According to r2SCAN meta-GGA, rhombohedral Y2BiSb (space group No. 166) has a superconducting temperature at other mu star (0.10) of 0.00 K and a superconducting temperature at other mu star (0.16) of 0.00 K.
At the r2SCAN + SOC level, free carriers (electrons) in monoclinic Ba2SrWO6 (space group No. 12) shows a Seebeck coefficient at 900 K (doping 1e+18 per cm³) of -725 μV/K, a Seebeck coefficient at 900 K (doping 1e+19 per cm³) of -527 μV/K, a Seebeck coefficient at 900 K (doping 1e+20 per cm³) of -331 μV/K and a Seebeck coefficient at 900 K (doping 1e+21 per cm³) of -150 μV/K.